Calculated properties

Task: estimate the r2SCAN+U result for Ba$_{2}$MnPoO$_{6}$ (Fm$\bar{3}$m).
Answer: Mn quadrupolar coupling magnitude 0.928 MHz, position of the highest-frequency peak in the manganese NQR spectrum 0.278 MHz and electric field gradient (EFG) V$_{zz}$ at polonium nuclei -0.57 ×10²¹ V/m²

Task: estimate the DFT (r2SCAN) result for Cs$_{2}$AuF$_{4}$ (P4/mmm).
Answer: Au quadrupolar coupling magnitude 307 MHz and position of the highest-frequency peak in the gold NQR spectrum 154 MHz

Q: What does DFT (r2SCAN) give for Sc$_{2}$MgZr (R3m)?
A: The Zr quadrupolar coupling magnitude is 24.4 MHz and the position of the highest-frequency peak in the zirconium NQR spectrum is 7.32 MHz.

Task: estimate the r2SCAN+rVV10 result for CsHgTaCl6 (P312).
Answer: Hg quadrupolar coupling magnitude 26.7 MHz, position of the highest-frequency peak in the mercury NQR spectrum 13.4 MHz, electric field gradient (EFG) V$_{zz}$ at tantalum nuclei 0.26 ×10²¹ V/m², Ta quadrupolar coupling magnitude 19.9 MHz and position of the highest-frequency peak in the tantalum NQR spectrum 4.26 MHz

Q: What does DFT (r2SCAN) give for Mg$_{2}$Pd$_{5}$Au (I4/mmm)?
A: The Au quadrupolar coupling magnitude is 184 MHz and the position of the highest-frequency peak in the gold NQR spectrum is 92.2 MHz.

Q: What does DFT (r2SCAN) give for NiAuSe4 (P2/m)?
A: The Au quadrupolar coupling magnitude is 315 MHz and the position of the highest-frequency peak in the gold NQR spectrum is 161 MHz.

Q: What does DFT (r2SCAN) give for GdIrBN (P4/nmm)?
A: The Ir quadrupolar coupling magnitude is 881 MHz, the position of the highest-frequency peak in the iridium NQR spectrum is 440 MHz, the electric field gradient (EFG) V$_{zz}$ at boron nuclei is -0.97 ×10²¹ V/m², the B quadrupolar coupling magnitude is 0.953 MHz and the position of the highest-frequency peak in the boron NQR spectrum is 0.476 MHz.

Task: estimate the DFT (r2SCAN) result for Ba$_{2}$Ca$_{3}$Mg$_{2}$ (Cmmm).
Answer: Mg quadrupolar coupling magnitude 0.495 MHz and position of the highest-frequency peak in the magnesium NQR spectrum 0.144 MHz

Task: estimate the DFT (r2SCAN) result for MgIrPd$_{2}$B (P4/mmm).
Answer: Ir quadrupolar coupling magnitude 449 MHz, position of the highest-frequency peak in the iridium NQR spectrum 224 MHz, electric field gradient (EFG) V$_{zz}$ at palladium nuclei 2.88 ×10²¹ V/m², Pd quadrupolar asymmetry parameter η$_{Q}$ 0.26, Pd quadrupolar coupling magnitude 45.9 MHz and position of the highest-frequency peak in the palladium NQR spectrum 13.6 MHz

Task: estimate the r2SCAN+rVV10 result for NaAuI2 (R-3m).
Answer: Au quadrupolar coupling magnitude 494 MHz and position of the highest-frequency peak in the gold NQR spectrum 247 MHz

Q: What does DFT (r2SCAN) give for Ba$_{2}$PdPt$_{4}$In$_{3}$ (P$\bar{4}$m2)?
A: The Pd quadrupolar coupling magnitude is 13.4 MHz and the position of the highest-frequency peak in the palladium NQR spectrum is 4.02 MHz.

Q: What does DFT (r2SCAN) give for SrAu$_{2}$Sn$_{2}$ (I4/mmm)?
A: The Au quadrupolar coupling magnitude is 159 MHz and the position of the highest-frequency peak in the gold NQR spectrum is 79.5 MHz.

Task: estimate the DFT (r2SCAN) result for SrAu$_{2}$(SO$_{4}$)$_{4}$ (Fddd).
Answer: Au quadrupolar coupling magnitude 99.9 MHz and position of the highest-frequency peak in the gold NQR spectrum 51.6 MHz

Q: What does r2SCAN+rVV10 give for Cs$_{2}$OsBr$_{2}$F$_{4}$ (Fmmm)?
A: The Os quadrupolar coupling magnitude is 591 MHz and the position of the highest-frequency peak in the osmium NQR spectrum is 300 MHz.

Q: What does DFT (r2SCAN) give for LaIrCuGa$_{5}$ (Imm2)?
A: The Ir quadrupolar coupling magnitude is 77.6 MHz and the position of the highest-frequency peak in the iridium NQR spectrum is 38.8 MHz.

Task: estimate the DFT (r2SCAN) result for LaAuCd$_{2}$ (Cmcm).
Answer: Au quadrupolar coupling magnitude 355 MHz and position of the highest-frequency peak in the gold NQR spectrum 177 MHz